Calculated properties

trigonal ZnCdHg2S2Te2 in No. 156, (0001) biaxial strain, ε = -2% by DFT (LDA) → volume 27 Å³ per atom